Computed values

When Cu4 Ti3 (I4/mmm) (+0.5% uniaxial strain parallel to [001]) is calculated with HSE06, the net moment is 0.09 μB per atom.